Formula; Space group; Case; Functional; WF [eV]
Ni₅Si (131) surface; Cmmm; terminated by Ni₅Si over Ni₅Si; r2SCAN; 5.00
Au₂CaSi₂ (101) surface; I4/mmm; terminated by a half layer of Ca over Au; r2SCAN; 3.32
Sc₄As₃Te (0001) surface; P6₃/mmc; terminated by a half layer of Te over Sc; r2SCAN; 4.50
Al₃Cr₄Sc₂C₃ (201̄) surface; C2/c; terminated by Cr over C and Sc; r2SCAN; 3.93
A15 PtV₃ (110) surface; -; terminated by V over Pt; r2SCAN; 3.85
CaCu5-type Co₅La (0001) surface; P6/mmm; terminated by 3 Co over LaCo₂; r2SCAN; 4.30
Sn₃AgCe₅ (0001) surface; P6₃/mcm; terminated by a half layer of Ce₂Ag over Ce₃Sn₃; r2SCAN; 2.83
Zr3Al3C5; P63/mmc; (10-11) surface, ending in Zr over C; r2SCAN; 4.09